Simulation summary

- MgO2 (#58): r2SCAN meta-GGA mean atomic volume 9.6 Å³/atom
- Pb4MgSe5 (#87): r²SCAN+rVV10 mean atomic volume 27.4 Å³/atom